MGGAC predicts that Au₂Ga₂Sb (P6₃/mmc, no. 194) has a DOS within ~0.2 eV of E_F of 0.328 states/eV per atom.